LAK on r2SCAN geometries run on amorphous InGaZnO₄ with a low mass density of 5.53 g cm⁻³, Ga atom (bonded to 5 O; 3.57 Å from the defect) at interstitial H (charge +1; as a hydroxyl; nearest metals In at 2.5 Å, Zn at 2.6 Å, In at 2.6 Å, Zn at 2.7 Å and Ga at 2.9 Å) (remark: such values missed their lab check; a learned potential made the glass; includes a lasting rearrangement of the glass) finished: quadrupole coupling C_Q of ⁷¹Ga = 8.6 MHz